MoCl5/Si2H6 thermal ALD process for MoSi2 on Si-terminated hexagonal MoSi2(10-11), doses: 10 Pa for 2 s then 100 Pa for 10 s, with 5 s purges by a mean-field microkinetic model on RPBE//rev-vdW-DF2 (worse than guessing on published processes) (remark: this model missed its lab check; some by-products' volatility is assumed; saturation is unsure, as dense layers rebuild the surface; etching; that may be false, as this functional puts deposition too far uphill; the amount may depend on the film's assumed reach) => net Mo deposition per ALD cycle at 400 °C -5.0 atoms/nm², net Si deposition per ALD cycle at 400 °C -10 atoms/nm²
cubic BAs (space group F-43m), Ta_i center, in the q = +1 charge state by HSE06 (remark: from a small supercell, whose images affect the defect strongly) => Ta–B distance to the 3 nearest B neighbors 2.15 angstrom, stretching force constant between tantalum and each of its 3 nearest boron atoms 10.9 eV/Å², 4th shortest Ta–B interatomic distance 2.31 angstrom, bond-stretching force constant k between Ta and its 4th closest B atom 10.4 eV/Å², Ta–As distance to the 3 nearest As neighbors 2.52 angstrom, stretching force constant between tantalum and each of its 3 nearest arsenic atoms 9.1 eV/Å²
gas-phase reaction CH3CH(OH)CH2NCH2 → CH3CHCHNCH2 + H2O by RPBE//PBE0-D3(BJ) (remark: the same calculation in ωB97M-V missed its lab check on main-group barriers) => ΔH‡_298 (single step) 213.6 kJ mol⁻¹
baddeleyite (ZrO2), Rh_Zr center by DD-RSH-CAM (remark: less sure for a partly filled d or f shell) => ε(+/0) − Ev 1.70 eV, Ec − ε(+/0) 4.59 eV, ε(0/-) − Ev 2.24 eV, Ec − ε(0/-) 4.05 eV, ε(-/2-) − Ev 4.42 eV, Ec − ε(-/2-) 1.87 eV
a-InGaZnO4 (low density, 4.75 g/cc), Zn atom (bonded to 4 O; 3.35 Å from the defect) at interstitial H (charge -1; as H on metal; nearest metals Ga at 1.6 Å, Ga at 2.0 Å, Ga at 2.8 Å, Zn at 3.3 Å and In at 3.4 Å) by LAK on r²SCAN geometries (remark: such values missed their lab check; a learned potential made the glass; usually not the lowest form at this charge) => ⁶⁷Zn quadrupole coupling constant (C_Q) -18.8 MHz
ClF3 adsorbed on a freestanding MoS2 monolayer with one S vacancy per 16 top-layer S sites, 0.72 intact molecules per nm² by r²SCAN+rVV10 (remark: not checked against measurements; at best metastable, as a reacted form is lower in r2SCAN+rVV10) => adsorption energy (negative if bound) -0.39 eV
S at the asymmetric 104° grain boundary (2 -3 5)/(-1 0 -1) in MnP-type NiSi, lowest arrangement found, 3.16 solute atoms per nm² by r²SCAN + Landauer transport (remark: this method missed its lab check on pure metals' clean boundaries; the solute changed the boundary's structure; a lower structure may exist; may not be converged) => excess specific resistance relative to the clean boundary 0.29 fΩ m², area-specific resistance 2.22 fΩ m², mean electron reflectivity seen from the (2 -3 5) grain 55.5 %, mean electron reflectivity seen from the (-1 0 -1) grain 58.8 %, G/A (Landauer) 0.2570 ×10¹⁵ S/m²
gas-phase ion-pair formation e⁻ + PH2(iPr) → PH2⁻ + iPr⁺ + e⁻ by CCSD(T)//ωB97X-D3(BJ) (remark: not checked against measurements) => reaction threshold energy from thermochemistry at 0 K 9.04 eV